Calculated properties

orthorhombic HfGeTi2O8 (space group Pmm2) | PBE+D3(BJ) | hole effective mass (harmonic mean over directions) 2.355 m0
monoclinic sodium plumbite (Na2PbO2) (space group C2/c) | PBE (remark: doubtful) | hole effective mass (harmonic mean over directions) 7.741 m0
orthorhombic MgHgZnTe3 (space group C222) | PBEsol | hole effective mass (harmonic mean over directions) 0.167 m0 | ΔE vs. Imm2 order -0.331 meV per atom
TaSbO5 (space group I4mm) | r2SCAN (remark: doubtful) | hole effective mass (harmonic mean over directions) 1.450 m0
trigonal GeBi3SbTe7 (space group P3m1), +2.4% (0001) biaxial strain | rev-vdW-DF2 (remark: doubtful: the gap is so narrow that the bands may be inverted) | hole effective mass (harmonic mean over directions) 0.066 m0
orthorhombic diantimony trioxide (Sb2O3) (space group Fdd2), in the unit cell of Au2O3 | r2SCAN | hole effective mass (harmonic mean over directions) 0.394 m0
monoclinic ordered Ga0.5Al0.5Sb (space group Cm) | PBEsol | hole effective mass (harmonic mean over directions) 0.102 m0
monoclinic Al7Ga2P3As6 (space group Cm), uniaxial ε_[100] = -4.5%, ε⊥ = 0 | PBEsol | hole effective mass (harmonic mean over directions) 0.247 m0 | E(ε) − E(0) 20.74 meV per atom | uniaxial stress (tension positive) -6.793 GPa
Ge3N4 (space group P31c), +3.6% uniaxial strain along [0001] | LDA | hole effective mass (harmonic mean over directions) 1.563 m0
GeBi2Te4, 2D sheet, +1% uniaxial strain along the shortest lattice vector | PBEsol (remark: doubtful: the gap is so narrow that the bands may be inverted) | hole effective mass (harmonic mean over directions) 0.486 m0
tetragonal AlIn2GaAs4 (space group P-42m) | PBEsol (remark: doubtful: the gap is so narrow that the bands may be inverted) | hole effective mass (harmonic mean over directions) 0.051 m0
rhombohedral InGa5N6 (space group R3), +0.8% (11-20) biaxial strain | PBE | hole effective mass (harmonic mean over directions) 0.320 m0 | E(ε) − E(0) 1.527 meV per atom | mean in-plane stress σ∥ (positive = tensile) 2.557 GPa
trigonal zinc silicon nitride (ZnSiN2) (space group P3m1) | PBE | hole effective mass (harmonic mean over directions) 0.650 m0
tetragonal NaAgB2S4 (space group I422) | PBEsol (remark: doubtful) | hole effective mass (harmonic mean over directions) 0.725 m0
tetragonal Ca2ZrHfO6 (space group P4mm) | SCAN (remark: doubtful) | hole effective mass (harmonic mean over directions) 1.636 m0
CaAl2HfO6 (space group I-42m) | r2SCAN | hole effective mass (harmonic mean over directions) 1.028 m0